Simulation summary

Hf2ZrPbB5 in Cmmm / r²SCAN / density: 10.12 g/cm³ / energy above competing phases: 50 meV/atom / cohesive energy: 6.68 eV/atom / states at Fermi level: 0.14 per eV per atom
CsCuS4 (011) in P2_12_12_1, orthorhombic / r²SCAN / surface energy: 0.2 J/m2
ringwoodite (dimagnesium silicate), silver in an interstitial position / r2SCAN, against HSE06's band edges / defect's donor level, below the conduction-band bottom: 2.05 eV / defect's acceptor level, above the valence-band top: 6.12 eV / defect's deepest level, from the nearer band edge: 2.05 eV
Pt8Cu4Pb (001) in I4/mmm, tetragonal / r²SCAN / surface energy: 1.4 J/m2
BaSn2O5 in Cmcm, orthorhombic / HSE / magnetic moment: 0.0 μB/atom
Nb24O25 in Pm-3m, cubic / r²SCAN / formation energy: -2.2 eV/atom
MnFeSi2N4 in Pc, monoclinic / r²SCAN / density: 4.40 g/cm³ / energy above competing phases: 40 meV/atom / cohesive energy: 5.43 eV/atom
Dy3RuGa3 in C2/m / r²SCAN (remark: 4f moments left out) / magnetic moment: 0.0 μB/atom
Li2SrBr4 in P-1, triclinic / HSE / theoretical band gap: 5.7 eV
CaBeBCN in P4/mbm, tetragonal / r²SCAN / shear modulus: 84 GPa / Young's modulus: 208 GPa
Rb2KRh2I9 in P-3m1, (10-10) surface, against: TiO2 / band alignment (HSE06, as a correction to r2SCAN+rVV10) (remark: about 0.5 eV more on a face of like energy; the crystal distorts in a learned potential) / barrier for holes from rutile TiO2 by HSE06: -2.60 eV / limiting barrier from rutile TiO2 by HSE06: -2.60 eV
Rh3In5SiTe in Fmm2, (311) surface / GGA-PBEsol / surface energy: 1.0 J/m2
LuIr2Ge2 (103) in P4/nmm, tetragonal / r²SCAN / surface energy: 1.4 J/m2
TlBaBiTeO6 (210) in F-43m, cubic / r2SCAN+rVV10 / surface energy: 0.9 J/m2
Lu2MgHfN4 (100) in I4/mmm, tetragonal / r²SCAN / surface energy: 1.2 J/m2
ordered Co3Ge0.5Si0.5 (112) in P4/mmm, tetragonal / r²SCAN / adsorption energy of whole H2O in r2SCAN: -0.42 eV